First-principles data

Compound & Case & Functional & Remark & Result \\
\hline
Si vacancy near the interface of pseudomorphic Si$_{0.75}$Ge$_{0.25}$ on Si(001) & 2.0 Å into the Si from interface 1, at a site bonded to 4 Si & hybrid DFT (HSE06) & one site in one model; a nearby site is lower; a lower state of another sort isn't counted; this method missed its lab check & vertical level above valence band of Si0.75Ge0.25 (charge 0 to -1) 0.67 eV; relaxation energy after the vertical transition (charge 0 to -1) 0.21 eV; vertical level above valence band of Si0.75Ge0.25 (charge -1 to 0) 0.31 eV; relaxation energy after the vertical transition (charge -1 to 0) 0.14 eV; mass-weighted displacement ΔQ between the charge states (0/-1) 3.3 amu^½ Å \\
near-interfacial silicon vacancy in a SiO$_2$/Si$_{0.75}$Ge$_{0.25}$ heterostructure ((001) orientation, Si$_{0.75}$Ge$_{0.25}$ strained in plane to match silicon) & 8.9 Å into the Si0.75Ge0.25 from interface 2, at a site bonded to 1 Ge + 3 Si & hybrid DFT (HSE06) & one site in one model; one charge is only metastable; not converged with the cell's size; this method missed its lab check & vertical level above valence band of Si0.75Ge0.25 (charge +2 to +1) -0.09 eV; relaxation energy after the vertical transition (charge +2 to +1) 0.23 eV; vertical level above valence band of Si0.75Ge0.25 (charge +1 to +2) -0.53 eV; relaxation energy after the vertical transition (charge +1 to +2) 0.21 eV; mass-weighted displacement ΔQ between the charge states (+2/+1) 7.0 amu^½ Å \\
Si vacancy near the interface of HfO2/SiO2 on Si0.75Ge0.25(001) strained to Si & 7.3 Å into the Si0.75Ge0.25 from interface 1, the upper (001) face of Si0.75Ge0.25 against SiO2, at a site bonded to 2 Ge + 2 Si & hybrid DFT (HSE06) & one site in one model; one charge is only metastable; a nearby site is lower; a lower state of another sort isn't counted; not converged with the cell's size; this method missed its lab check & vertical level above valence band of Si0.75Ge0.25 (charge +1 to 0) 0.21 eV; relaxation energy after the vertical transition (charge +1 to 0) 0.22 eV; vertical level above valence band of Si0.75Ge0.25 (charge 0 to +1) -0.22 eV; relaxation energy after the vertical transition (charge 0 to +1) 0.21 eV; mass-weighted displacement ΔQ between the charge states (+1/0) 5.5 amu^½ Å \\